DFT-PBE run on In2AsSb (P3m1, no. 156), uniaxial strain ∥ [0001]: -3% finished: E(ε) − E(0) = 7.810 meV atom⁻¹, uniaxial stress (tension positive) = -2.355 GPa
SevenNet-0 (machine-learned potential) run on TaNbCo6 (P-6m2), +3.6% uniaxial strain along [1-100] finished: E(ε) − E(0) = 5.806 meV atom⁻¹, uniaxial stress (tension positive) = 4.276 GPa
DFT-PBE run on AlSn2 (I4/mmm, no. 139), uniaxial strain ∥ [110]: -3% (remark: doubtful) finished: E(ε) − E(0) = -2.921 meV atom⁻¹
DFT-PBE run on TaBaO3 (Pm-3m, no. 221), under biaxial strain of -1.5% in the (111) plane finished: E(ε) − E(0) = 5.574 meV atom⁻¹, average in-plane stress (σ_xx + σ_yy)/2 (tensile > 0) = -4.195 GPa
SevenNet-l3i5 (machine-learned potential) run on Sn2AlPtLa2 (Imm2, no. 44), under biaxial strain of +0.8% in the (001) plane finished: E(ε) − E(0) = 0.758 meV atom⁻¹, average in-plane stress (σ_xx + σ_yy)/2 (tensile > 0) = 0.551 GPa
DFT-PBEsol run on CrWNb2N4 (Amm2, no. 38), (001) biaxial strain, ε_∥ = +2%, ε_⊥ = 0 (remark: doubtful) finished: E(ε) − E(0) = 19.48 meV atom⁻¹
Tersoff (force field) run on SiGe (R-3m, no. 166), under biaxial strain of +1% in the (0001) plane finished: E(ε) − E(0) = 2.618 meV atom⁻¹, average in-plane stress (σ_xx + σ_yy)/2 (tensile > 0) = 1.943 GPa
EAM (force field) run on CoNiAl2 (P4/mmm), +3% biaxial strain in the (001) plane, other dimensions held finished: E(ε) − E(0) = 22.60 meV atom⁻¹, average in-plane stress (σ_xx + σ_yy)/2 (tensile > 0) = 9.976 GPa
WC run on GaZnPS (R3m, no. 160), under biaxial strain of -1.5% in the (0001) plane finished: E(ε) − E(0) = 4.933 meV atom⁻¹, average in-plane stress (σ_xx + σ_yy)/2 (tensile > 0) = -2.738 GPa
Tersoff (force field) run on Si3C5 (P-43m, no. 215), (001) biaxial strain, ε_∥ = -2.25%, ε_⊥ = 0 finished: E(ε) − E(0) = 216.7 meV atom⁻¹, average in-plane stress (σ_xx + σ_yy)/2 (tensile > 0) = -151.0 GPa
PET-OMat-S (machine-learned potential) run on Zn5CdS5Se (P3m1, no. 156), under biaxial strain of -0.8% in the (10-10) plane finished: E(ε) − E(0) = 1.020 meV atom⁻¹, average in-plane stress (σ_xx + σ_yy)/2 (tensile > 0) = -0.943 GPa
DFT-PBEsol run on Al2PAs (R3m, no. 160), under biaxial strain of -1.2% in the (0001) plane finished: E(ε) − E(0) = 3.503 meV atom⁻¹, average in-plane stress (σ_xx + σ_yy)/2 (tensile > 0) = -2.141 GPa
GFN1-xTB (tight binding) run on 4H-germanium, under biaxial strain of -1% in the (0001) plane finished: E(ε) − E(0) = 2.212 meV atom⁻¹, average in-plane stress (σ_xx + σ_yy)/2 (tensile > 0) = -1.453 GPa
MACE-MPA-0 (machine-learned potential) run on Ti2ZrPb3O9 (Cmm2, no. 35), +2.25% [010]/[100] shear strain finished: E(ε) − E(0) = 0.975 meV atom⁻¹, shearing stress (τ) = 0.937 GPa
MACE-MPA-0 (machine-learned potential) run on ZrCu (Cm, no. 8), under biaxial strain of +3% in the (010) plane finished: E(ε) − E(0) = 9.411 meV atom⁻¹, average in-plane stress (σ_xx + σ_yy)/2 (tensile > 0) = 2.683 GPa
MACE-MPA-0 (machine-learned potential) run on Zn3CdSe3Te (Cm, no. 8), uniaxial strain ∥ [010]: -3.6% finished: E(ε) − E(0) = 5.754 meV atom⁻¹, uniaxial stress (tension positive) = -1.938 GPa
SevenNet-0 (machine-learned potential) run on KLaRu2O6 (P4/mmm), -1.2% uniaxial strain along [001] finished: E(ε) − E(0) = 0.990 meV atom⁻¹, uniaxial stress (tension positive) = -2.111 GPa
DFT-PBEsol run on ZnHg4Se5 (R3m, no. 160), (0001) biaxial strain, ε_∥ = +1%, ε_⊥ = 0 finished: E(ε) − E(0) = 1.872 meV atom⁻¹, average in-plane stress (σ_xx + σ_yy)/2 (tensile > 0) = 1.127 GPa
MACE-MPA-0 (machine-learned potential) run on In3GaTe4 (I422), +2% biaxial strain in the (001) plane finished: E(ε) − E(0) = 3.170 meV atom⁻¹, average in-plane stress (σ_xx + σ_yy)/2 (tensile > 0) = 0.764 GPa
PET-MAD-S 1.6 (machine-learned potential) run on In6Se5S, sheet, -2.4% biaxial strain in its plane finished: E(ε) − E(0) = 9.699 meV atom⁻¹, mean normal membrane stress (tension positive) = -1.981 N/m
DFT-r2SCAN run on Sc3YLu2O9 (P3m1, no. 156), under biaxial strain of +3% in the (0001) plane (remark: doubtful) finished: E(ε) − E(0) = 18.87 meV atom⁻¹
PET-OMat-S (machine-learned potential) run on Ti2NbRu4Al (R-3m), +0.8% biaxial strain in the (11-20) plane finished: E(ε) − E(0) = 2.213 meV atom⁻¹, average in-plane stress (σ_xx + σ_yy)/2 (tensile > 0) = 2.923 GPa
DFT-r2SCAN run on xenotime YPO4 (I41/amd), +2.25% shear strain between [100] and [001] finished: E(ε) − E(0) = 1.457 meV atom⁻¹, shearing stress (τ) = 1.733 GPa
DFT-PBE run on sphalerite-type cadmium telluride, uniaxial strain ∥ [001]: -1.6% finished: E(ε) − E(0) = 0.698 meV atom⁻¹, uniaxial stress (tension positive) = -0.363 GPa